CH₃CHCHCCH adsorbed on the Mo(321) surface was studied in r2SCAN+rVV10//rev-vdW-DF2 (remark: the same calculation in rev-vdW-DF2 missed its lab check on binding energies), where its harmonic free energy of adsorption at 10 Pa (200 °C) equals -3.61 eV, its harmonic free energy of adsorption at 10 Pa (300 °C) equals -3.29 eV and its harmonic free energy of adsorption at 10 Pa (400 °C) equals -2.98 eV.